Within DD-PBE0 on HSE06 geometries, K_{Ga} in beta-gallium sesquioxide (charge state +2, S = 2, Ga site with 4 O neighbors at 1.84 Å on average, approximate C1 symmetry) (remark: a lower, rearranged state exists; the ground state is unsure) is found to have a net unpaired spin on all gallium atoms combined of -0.08 electrons, a net unpaired spin on all potassium atoms combined of 0.08 electrons and a net unpaired spin on all oxygen atoms combined of 4.00 electrons. The Sc_{Ga}-Mn_{Ga} associate in GaN (gallium mononitride) (charge q = +2, electron spin 1, symmetry ≈ Cs) was studied in r²SCAN on HSE06 geometries, where its net unpaired spin on all gallium atoms combined equals 0.11 electrons, its net unpaired spin on all manganese atoms combined equals 1.94 electrons, its net unpaired spin on all nitrogen atoms combined equals -0.06 electrons and its net unpaired spin on all scandium atoms combined equals 0.01 electrons. O on P's site next to Te on P's site in zinc-blende GaP [F-43m] (charge +1, spin 1/2, about C1 symmetry) was studied in r²SCAN on HSE06 geometries (remark: this charge is never the stable one), where its net unpaired spin on all gallium atoms combined equals 0.59 electrons, its net unpaired spin on all oxygen atoms combined equals 0.10 electrons, its net unpaired spin on all phosphorus atoms combined equals 0.30 electrons and its net unpaired spin on all tellurium atoms combined equals 0.01 electrons. The W_{In}-N_{O} associate in monoclinic InGaZnO4 (indium gallium zinc oxide) [P2/m] (Ga and Zn ordered in rows, charge +1, spin 1/2, on the In site with 6 O at a mean 2.19 Å and the O site with 1 Ga and 3 In at a mean 2.15 Å, about Cs symmetry) was studied in PBEsol on HSE06 geometries (remark: sensitive to the k-mesh), where its net unpaired spin on all gallium atoms combined equals 0.01 electrons, its net unpaired spin on all indium atoms combined equals 0.08 electrons, its net unpaired spin on all nitrogen atoms combined equals -0.02 electrons, its net unpaired spin on all oxygen atoms combined equals 0.29 electrons, its net unpaired spin on all tungsten atoms combined equals 0.62 electrons and its net unpaired spin on all zinc atoms combined equals 0.01 electrons.